Relaxed structures from a DFT study of these cases:
- a C dangling bond (backed by three C, a C on a Si site of the top layer) with added O near the interface of SiO2 on the polar faces of 4H-SiC (model 4)
- a C dangling bond (backed by three C, a C on a Si site of the top layer) near the interface of SiO2 on the polar faces of 4H-SiC (model 4)

They can include metastable forms and reference structures, such as a clean host or a free molecule. Learned potentials proposed many of the starting structures, and made any amorphous part.

A periodic cell (C92H7O63Si118, net moment 1 μB), relaxed in HSE06:
280
Lattice="11.0972 0 0 -0.4268 11.089 0 -0.2095 -0.4619 25.8273" pbc="T T T"
C 10.213 9.211 0.566
C 1.643 0.392 0.731
C 9.735 1.123 0.733
C 6.707 1.917 0.701
C 0.759 3.329 0.728
C 8.882 4.123 0.661
C 7.173 9.96 0.682
C 3.767 2.573 0.848
C 5.919 4.713 0.82
C 2.943 5.534 0.796
C -0.043 6.281 0.779
C 8.044 7.03 0.807
C 5.068 7.736 0.845
C 2.184 8.563 0.777
C 4.178 10.664 0.763
Si 6.316 0.15 1.268
Si 8.447 2.373 1.309
Si 1.68 6.791 1.323
Si 9.768 7.521 1.325
Si 0.803 9.745 1.325
Si 8.917 10.456 1.265
Si 3.347 0.84 1.394
Si 0.348 1.608 1.36
Si 2.476 3.817 1.372
Si 10.591 4.57 1.355
Si 7.624 5.304 1.39
Si 4.644 6.004 1.378
Si 6.769 8.239 1.397
Si 5.443 3.056 1.533
Si 3.84 8.971 1.534
C 6.351 0.128 3.205
C 0.362 1.599 3.246
C 8.469 2.35 3.222
C 10.601 4.558 3.247
C 1.662 6.792 3.234
C 9.763 7.525 3.23
C 0.794 9.726 3.227
C 8.911 10.46 3.189
C 3.354 0.846 3.281
C 2.489 3.813 3.269
C 7.623 5.294 3.276
C 4.656 6.016 3.277
C 6.776 8.257 3.278
C 5.477 3.059 3.365
C 3.81 8.987 3.366
Si 9.748 1.103 3.846
Si 1.641 0.363 3.875
Si 6.78 1.832 3.895
Si 3.758 2.573 3.921
Si 0.781 3.325 3.877
Si 8.902 4.062 3.881
Si 5.924 4.798 3.922
Si 2.931 5.543 3.873
Si -0.054 6.292 3.855
Si 8.061 7.025 3.882
Si 5.086 7.742 3.923
Si 2.074 8.5 3.893
Si 10.183 9.24 3.857
Si 7.203 9.986 3.855
Si 4.23 10.728 3.905
C 9.75 1.102 5.745
C -0.06 6.285 5.745
C 10.182 9.245 5.749
C 1.645 0.367 5.762
C 6.779 1.836 5.783
C 3.774 2.578 5.793
C 0.783 3.321 5.761
C 8.902 4.056 5.766
C 5.924 4.798 5.794
C 2.929 5.544 5.759
C 8.054 7.02 5.769
C 5.076 7.753 5.793
C 2.07 8.505 5.771
C 7.201 9.984 5.753
C 4.225 10.726 5.785
Si 8.056 0.608 6.408
Si 5.069 1.354 6.423
Si 2.065 2.096 6.401
Si 10.176 2.823 6.395
Si 7.203 3.562 6.414
Si 4.208 4.308 6.397
Si 1.217 5.049 6.375
Si 9.332 5.783 6.387
Si 6.347 6.521 6.415
Si 3.357 7.27 6.392
Si 0.362 8.01 6.387
Si 8.477 8.749 6.387
Si 5.502 9.487 6.409
Si 2.508 10.232 6.395
Si 10.607 10.969 6.387
C -0.056 -0.113 8.281
C 8.055 0.607 8.304
C 5.069 1.351 8.32
C 2.069 2.108 8.286
C 10.173 2.82 8.293
C 7.202 3.561 8.31
C 4.21 4.304 8.277
C 1.216 5.049 8.256
C 9.326 5.779 8.276
C 6.334 6.517 8.299
C 3.357 7.272 8.273
C 0.362 8.012 8.278
C 8.476 8.746 8.28
C 5.502 9.485 8.307
C 2.512 10.236 8.284
Si 1.659 0.387 8.898
Si 9.754 1.097 8.938
Si 6.781 1.838 8.943
Si 3.778 2.589 8.913
Si 0.777 3.337 8.902
Si 8.91 4.06 8.931
Si 5.91 4.786 8.917
Si 2.928 5.539 8.868
Si -0.062 6.273 8.881
Si 8.041 7.013 8.891
Si 5.059 7.76 8.918
Si 2.079 8.508 8.888
Si 10.182 9.255 8.894
Si 7.21 9.975 8.936
Si 4.218 10.709 8.938
C 2.928 5.536 10.724
C 1.675 0.404 10.773
C 9.753 1.091 10.845
C 6.785 1.832 10.837
C 3.775 2.592 10.804
C 0.761 3.346 10.784
C 8.909 4.065 10.833
C 5.899 4.771 10.806
C -0.06 6.276 10.751
C 8.033 7.008 10.758
C 5.056 7.755 10.811
C 2.079 8.51 10.761
C 10.191 9.263 10.771
C 7.217 9.972 10.835
C 4.224 10.698 10.84
Si 1.655 6.771 11.338
Si 9.756 7.52 11.32
Si 3.391 0.875 11.438
Si 0.373 1.619 11.409
Si 2.471 3.832 11.383
Si 7.599 5.283 11.416
Si 4.613 6.017 11.393
Si 6.775 8.245 11.426
Si 0.815 9.77 11.362
Si 6.366 0.105 11.478
Si 8.492 2.343 11.485
Si 5.475 3.036 11.453
Si 10.605 4.594 11.489
Si 3.761 8.966 11.472
Si 8.919 10.445 11.514
C 9.737 7.534 13.133
C 2.282 3.992 13.21
C 1.663 6.781 13.173
C 0.854 9.85 13.203
C 0.376 1.636 13.268
C 7.535 5.269 13.295
C 4.584 6 13.264
C 6.78 8.232 13.315
C 6.383 0.091 13.381
C 3.493 0.946 13.357
C 8.509 2.353 13.406
C 5.403 2.932 13.374
C 3.742 8.93 13.436
C 10.573 4.654 13.488
C 8.933 10.413 13.534
Si 8.096 7.006 13.811
Si 1.705 0.459 13.889
Si 5.794 4.744 13.914
Si 2.881 5.574 13.883
Si -0.018 6.514 13.92
Si 5.095 7.677 13.919
Si 1.887 8.469 13.922
Si 10.354 9.125 13.924
Si 9.813 1.098 13.994
Si 6.825 1.813 14.014
C 4.142 2.226 13.994
Si 0.746 3.341 13.973
Si 8.832 4.128 14.018
Si 4.24 10.658 13.966
Si 7.162 9.914 14.066
O 3.779 2.561 15.095
C 0.372 8.04 15.14
O 8.445 6.97 15.417
O 1.511 0.491 15.524
O 5.662 4.905 15.532
O 2.8 5.529 15.506
O 5.37 7.498 15.535
O 10.065 1.179 15.625
O 6.982 1.891 15.639
O 0.786 3.067 15.606
O 8.588 4.351 15.645
O 4.266 10.569 15.6
O 6.792 9.841 15.694
Si 0.463 1.565 16.174
H 0.357 8.101 16.221
Si 8.455 5.748 16.486
Si 5.609 6.21 16.506
Si 5.467 10.17 16.617
Si 2.902 5.507 17.114
Si 6.742 1.823 17.235
O 7.047 6.04 17.288
O 9.785 5.746 17.391
O 4.309 6.278 17.472
O 6.227 0.342 17.553
O 5.584 2.873 17.593
O 1.446 6.092 17.55
O 0.551 1.48 17.76
O 4.895 9.169 17.778
O 3.218 4.116 17.875
O 8.034 1.964 18.216
Si -0.026 6.212 18.233
Si 4.486 3.43 18.626
O -0.353 7.77 18.562
O 10.511 10.389 19.128
Si 0.245 0.882 19.223
Si 4.581 9.608 19.321
O 3.771 2.273 19.45
O 3.935 -0.279 19.463
O 0.031 5.255 19.557
Si -0.02 8.956 19.608
O 5.385 4.317 19.67
O 10.119 1.766 19.829
Si 8.5 1.952 19.782
O 1.58 8.997 19.755
O 5.949 9.996 20.029
O 1.6 0.948 20.105
Si 3.218 0.974 20.177
O 2.243 6.462 20.245
O 4.021 8.356 20.192
O 7.913 3.367 20.358
Si 2.522 8.015 20.625
O 7.951 0.758 20.747
Si 6.441 3.894 20.835
Si 1.067 5.46 20.763
O 8.245 9.278 20.955
O 10.566 8.498 21.076
Si 7.058 10.345 21.104
O 1.776 4.156 21.413
O 5.811 2.613 21.588
O 3.657 1.103 21.744
O 8.579 6.758 21.74
Si 9.155 8.266 21.805
O 6.561 5.145 21.852
O 0.377 6.188 22.033
O 2.139 8.208 22.203
Si 4.577 2.183 22.509
O 6.544 10.068 22.621
Si 7.487 6.107 22.748
O 3.787 3.533 22.925
Si 2.432 4.37 22.898
Si 1.378 7.024 23.024
O 2.59 5.947 23.303
O 6.63 7.376 23.377
O 9.2 8.57 23.41
Si 6.241 8.939 23.747
O 5.2 1.576 23.885
O 8.221 5.175 23.897
O 4.636 9.031 23.977
O 0.969 1.423 24.135
O 7.655 2.552 24.074
O 10.122 3.274 24.114
O 1.49 3.902 24.097
O -0.012 10.057 24.096
O 2.969 -0.341 24.171
O 0.335 7.468 24.181
Si 10.38 8.679 24.525
Si 8.648 3.74 24.593
Si 1.47 0.005 24.704
Si 0.469 2.846 24.708
Si 6.267 2.287 24.875
Si 3.463 9.626 24.901
O 7.031 9.442 25.071
O 5.742 3.841 25.247
O 2.45 8.336 25.235
H 9.535 0.674 25.462
H 2.765 5.08 25.533
H -0.253 5.808 25.512
H 7.796 6.562 25.544
H 3.627 2.121 25.583
H 4.797 7.285 25.581

A periodic cell (C92H7O63Si118, charge -1), relaxed in HSE06:
280
Lattice="11.0972 0 0 -0.4268 11.089 0 -0.2095 -0.4619 25.8273" pbc="T T T"
C 10.213 9.212 0.564
C 1.643 0.392 0.73
C 9.735 1.123 0.732
C 6.705 1.917 0.698
C 0.759 3.329 0.726
C 8.881 4.122 0.659
C 7.173 9.959 0.685
C 3.767 2.573 0.846
C 5.919 4.713 0.819
C 2.943 5.533 0.794
C -0.044 6.281 0.776
C 8.044 7.03 0.806
C 5.068 7.735 0.844
C 2.184 8.563 0.775
C 4.178 10.664 0.762
Si 6.315 0.149 1.27
Si 8.446 2.372 1.31
Si 1.679 6.79 1.325
Si 9.767 7.52 1.326
Si 0.803 9.744 1.327
Si 8.917 10.456 1.269
Si 3.347 0.84 1.396
Si 0.347 1.607 1.361
Si 2.476 3.817 1.373
Si 10.591 4.57 1.356
Si 7.623 5.304 1.391
Si 4.643 6.003 1.38
Si 6.769 8.238 1.4
Si 5.443 3.056 1.534
Si 3.84 8.97 1.536
C 6.35 0.128 3.204
C 0.361 1.599 3.244
C 8.468 2.349 3.22
C 10.6 4.558 3.245
C 1.661 6.791 3.232
C 9.763 7.525 3.228
C 0.793 9.725 3.225
C 8.91 10.46 3.188
C 3.354 0.846 3.279
C 2.488 3.812 3.267
C 7.622 5.294 3.275
C 4.655 6.016 3.276
C 6.775 8.257 3.278
C 5.476 3.059 3.363
C 3.809 8.986 3.364
Si 9.748 1.103 3.85
Si 1.64 0.362 3.878
Si 6.779 1.832 3.898
Si 3.757 2.573 3.924
Si 0.78 3.325 3.881
Si 8.901 4.062 3.884
Si 5.923 4.797 3.925
Si 2.93 5.542 3.877
Si -0.055 6.292 3.858
Si 8.06 7.024 3.886
Si 5.085 7.741 3.927
Si 2.074 8.5 3.896
Si 10.182 9.24 3.861
Si 7.202 9.986 3.859
Si 4.23 10.727 3.908
C 9.749 1.102 5.743
C -0.061 6.285 5.744
C 10.181 9.244 5.748
C 1.644 0.367 5.76
C 6.778 1.836 5.781
C 3.773 2.578 5.79
C 0.782 3.321 5.758
C 8.901 4.056 5.764
C 5.923 4.798 5.792
C 2.928 5.543 5.756
C 8.053 7.019 5.767
C 5.074 7.753 5.793
C 2.069 8.504 5.769
C 7.2 9.985 5.752
C 4.224 10.725 5.783
Si 8.054 0.609 6.413
Si 5.068 1.353 6.427
Si 2.064 2.096 6.405
Si 10.176 2.823 6.401
Si 7.202 3.562 6.42
Si 4.207 4.307 6.402
Si 1.216 5.048 6.381
Si 9.332 5.782 6.392
Si 6.346 6.521 6.42
Si 3.356 7.268 6.398
Si 0.361 8.009 6.392
Si 8.476 8.749 6.392
Si 5.5 9.487 6.414
Si 2.507 10.232 6.4
Si 10.606 10.969 6.391
C -0.058 -0.113 8.279
C 8.053 0.608 8.303
C 5.068 1.35 8.314
C 2.068 2.108 8.282
C 10.173 2.821 8.292
C 7.202 3.561 8.309
C 4.209 4.303 8.274
C 1.215 5.048 8.255
C 9.325 5.78 8.276
C 6.332 6.517 8.297
C 3.355 7.27 8.272
C 0.36 8.011 8.277
C 8.473 8.747 8.28
C 5.5 9.485 8.306
C 2.51 10.235 8.282
Si 1.659 0.388 8.903
Si 9.753 1.098 8.944
Si 3.777 2.588 8.922
Si 0.779 3.336 8.916
Si 8.91 4.059 8.94
Si 5.907 4.785 8.923
Si 2.926 5.535 8.883
Si -0.062 6.271 8.889
Si 8.039 7.013 8.897
Si 5.056 7.759 8.924
Si 2.078 8.506 8.894
Si 10.18 9.255 8.9
Si 7.208 9.977 8.942
Si 4.216 10.711 8.945
Si 6.777 1.839 8.95
C 2.927 5.53 10.726
C 1.672 0.404 10.769
C 9.75 1.092 10.843
C 6.781 1.835 10.839
C 3.772 2.592 10.79
C 0.765 3.343 10.783
C 8.91 4.067 10.834
C 5.898 4.772 10.802
C -0.061 6.274 10.752
C 8.03 7.009 10.758
C 5.054 7.757 10.808
C 2.076 8.509 10.758
C 10.188 9.263 10.77
C 7.214 9.974 10.837
C 4.22 10.701 10.841
Si 1.658 6.763 11.348
Si 9.757 7.518 11.324
Si 3.386 0.888 11.444
Si 0.374 1.624 11.412
Si 7.596 5.282 11.421
Si 4.606 6.015 11.395
Si 6.771 8.247 11.429
Si 0.815 9.771 11.364
Si 6.36 0.109 11.484
Si 8.489 2.347 11.488
Si 5.459 3.039 11.459
Si 2.47 3.827 11.456
Si 10.616 4.589 11.505
Si 3.757 8.967 11.473
Si 8.918 10.448 11.519
C 9.732 7.537 13.134
C 2.372 3.903 13.234
C 1.663 6.791 13.175
C 0.85 9.854 13.202
C 0.373 1.642 13.262
C 7.528 5.271 13.296
C 4.574 6.003 13.258
C 6.773 8.236 13.316
C 6.376 0.095 13.387
C 3.484 0.944 13.359
C 8.506 2.358 13.403
C 5.401 2.938 13.377
C 3.738 8.931 13.425
C 10.57 4.651 13.495
C 8.93 10.42 13.534
Si 2.854 5.5 13.839
Si 8.09 7.008 13.807
Si 1.702 0.469 13.88
Si 0.819 3.365 13.937
Si 5.777 4.744 13.903
Si -0.015 6.51 13.911
Si 5.08 7.673 13.91
Si 1.882 8.465 13.917
Si 10.354 9.128 13.923
Si 9.817 1.113 13.988
Si 6.819 1.826 14.012
C 4.155 2.208 14.037
Si 8.837 4.135 14.015
Si 4.225 10.657 13.962
Si 7.159 9.919 14.063
C 0.367 8.044 15.138
O 3.991 2.35 15.224
O 8.433 6.978 15.418
O 1.506 0.497 15.517
O 5.651 4.908 15.526
O 2.786 5.531 15.485
O 5.361 7.508 15.531
O 10.064 1.196 15.621
O 7.007 1.888 15.64
O 0.801 3.081 15.59
O 8.581 4.356 15.647
O 4.256 10.519 15.597
O 6.801 9.849 15.7
Si 0.467 1.589 16.149
H 0.35 8.104 16.219
Si 8.44 5.753 16.479
Si 5.596 6.214 16.492
Si 5.465 10.163 16.607
Si 2.895 5.497 17.08
Si 6.745 1.818 17.224
O 7.032 6.046 17.285
O 9.764 5.757 17.401
O 6.193 0.349 17.542
O 1.441 6.08 17.549
O 4.295 6.275 17.462
O 5.631 2.9 17.621
O 0.548 1.496 17.745
O 4.916 9.163 17.788
O 3.221 4.111 17.859
O 8.04 1.923 18.216
Si -0.031 6.213 18.219
Si 4.493 3.443 18.613
O -0.346 7.774 18.561
O 10.517 10.398 19.123
Si 0.248 0.896 19.201
Si 4.584 9.617 19.316
O 3.788 2.278 19.441
O 3.927 -0.279 19.455
O 0.025 5.266 19.555
Si -0.017 8.964 19.599
O 5.366 4.335 19.683
O 10.124 1.771 19.828
Si 8.504 1.945 19.775
O 1.581 9.005 19.759
O 5.937 10.028 20.044
O 1.602 0.963 20.09
Si 3.22 0.983 20.16
O 2.247 6.47 20.249
O 4.026 8.369 20.199
O 7.903 3.362 20.341
Si 2.527 8.024 20.623
O 7.971 0.76 20.767
Si 6.436 3.897 20.825
Si 1.066 5.47 20.754
O 8.23 9.266 20.951
O 10.563 8.512 21.071
Si 7.059 10.352 21.11
O 1.771 4.164 21.408
O 5.812 2.62 21.591
O 3.655 1.108 21.733
O 8.59 6.756 21.744
O 6.571 5.144 21.848
Si 9.156 8.27 21.8
O 0.377 6.196 22.029
O 2.141 8.214 22.204
Si 4.573 2.186 22.502
O 6.551 10.071 22.63
Si 7.494 6.105 22.746
O 3.777 3.532 22.924
Si 2.425 4.374 22.892
Si 1.378 7.03 23.02
O 2.588 5.95 23.301
O 6.635 7.374 23.374
O 9.201 8.578 23.405
Si 6.245 8.938 23.748
O 5.194 1.579 23.881
O 8.225 5.173 23.897
O 4.639 9.03 23.977
O 0.98 1.427 24.134
O 7.651 2.552 24.073
O 10.118 3.263 24.113
O 1.478 3.91 24.09
O -0.013 10.062 24.096
O 2.97 -0.344 24.169
O 0.335 7.474 24.177
Si 10.379 8.683 24.523
Si 8.647 3.736 24.595
Si 1.474 0.006 24.704
Si 0.469 2.846 24.708
Si 6.262 2.287 24.873
Si 3.464 9.624 24.902
O 7.034 9.437 25.074
O 5.741 3.842 25.245
O 2.45 8.334 25.233
H 9.534 0.673 25.461
H 2.765 5.079 25.531
H -0.254 5.808 25.51
H 7.794 6.563 25.544
H 3.626 2.12 25.581
H 4.798 7.283 25.58
